Calculated properties

crystal & method & remark & step-edge exchange rate per path for adatom descent at 25 °C [s⁻¹] & step-edge exchange rate per path for adatom descent at 100 °C [s⁻¹] & step-edge exchange rate per path for adatom descent at 250 °C [s⁻¹] & step-edge exchange rate per path for adatom descent at 400 °C [s⁻¹] \\
\hline
single Pd adatom at an A step (with a square microfacet) of Ru(0001) & transition-state theory on RPBE with PBEsol's prefactor & the same calculation in r2SCAN+rVV10 missed its lab check on barriers; the prefactor is assumed, and may be tenfold off & 3.5e-05 & 0.082 & 570 & 77000 \\
single Sn adatom at a close-packed step on the Ta(110) surface & transition-state theory on RPBE with PBEsol's prefactor & the same calculation in r2SCAN+rVV10 missed its lab check on barriers; the prefactor is assumed, and may be tenfold off & 4.6 & 930 & 390000 & 1.1e+07 \\
single Zn adatom at a close-packed step on the Nb(110) surface & transition-state theory on RPBE with PBEsol's prefactor & the same calculation in r2SCAN+rVV10 missed its lab check on barriers; the slab's magnetism may be an artefact; the prefactor is assumed, and may be tenfold off & 0.051 & 26 & 31000 & 1.6e+06 \\
single Co adatom at a close-packed step on the Ni(100) surface & transition-state theory on RPBE & the same calculation in r2SCAN+rVV10 missed its lab check on barriers; the prefactor is assumed, and may be tenfold off & 3.6 & 970 & 580000 & 2e+07 \\
a single Zn adatom at an A step (with a square microfacet) of Hf(0001) & transition-state theory on r2SCAN+rVV10 with PBEsol's prefactor & this method missed its lab check on barriers; the slab's magnetism may be an artefact; the prefactor is assumed, and may be tenfold off & 0.012 & 8.9 & 16000 & 1e+06 \\
single Al adatom at a B-type step on Al(111) with 50% Cu in the edge row, at every other site & transition-state theory on PBEsol with r2SCAN+rVV10's prefactor & the same calculation in r2SCAN+rVV10 missed its lab check on barriers; the added element's arrangement is assumed & 2.4e+08 & 1.6e+09 & 1.4e+10 & 4.8e+10 \\
single Ti adatom at a close-packed step on the Ir(100) surface & transition-state theory on RPBE with r2SCAN+rVV10's prefactor & the same calculation in r2SCAN+rVV10 missed its lab check on barriers; the prefactor is assumed, and may be tenfold off & 8.7e-10 & 1.9e-05 & 1.7 & 930 \\
single Ti adatom at an A step (with a square microfacet) of Zr(0001) & transition-state theory on PBEsol & the same calculation in r2SCAN+rVV10 missed its lab check on barriers; functionals disagree on its spin; the prefactor is assumed, and may be tenfold off & 1.8e+07 & 2.2e+08 & 3.7e+09 & 1.8e+10 \\